SnZrS2Se2 in P3m1, -1.2% biaxial strain in the (0001) plane
functional: rev-vdW-DF2
electron effective mass: 0.40 electron masses

AlAsO4 in P1
functional: SCAN
remark: doubtful: it includes the strain energy of another functional's geometry
energy relative to the C2221 order: 169.4 meV/atom

C16H12N8Se2 in P-1
functional: rVV10
volume: 11 Å³ per atom

ScGe3O6H3 in R3m
functional: DFT (r2SCAN)
electron effective mass: 0.87 electron masses

Ni7PdPtFe3 in Fmmm
functional: DFT (r2SCAN)
formation energy: -0.2 eV per atom

Pb2MgSbBi in Cmc21
functional: GAM
remark: doubtful: it relaxed to a cell whose proportions differ from the given one's by over 8%; without LO-TO splitting
highest zone-center phonon: 201 cm⁻¹

CBrN in Pmmn, +1.6% biaxial strain in the (010) plane
functional: r2SCAN+D3(BJ)
energy relative to the unstrained cell: 1.137 meV/atom
mean in-plane stress, positive in tension: 0.485 GPa

Cd2NiC10N4O8H14Cl4 in P-1
functional: DFT (PBEsol)
bulk modulus: 21 GPa

HgFe5 in Cmmm
functional: vdW-DF-cx
magnetic moment: 2.1 μB per atom

LuNi2Ge2 in I4/mmm
functional: mBEEF
formation energy: -0.7 eV per atom

PtRhV2 in P4/mmm
functional: AM05
computed band gap: 0.0 eV

Pd4ZrHf2Ge2Si2 in Immm
functional: DFT (r2SCAN)
bulk modulus: 172 GPa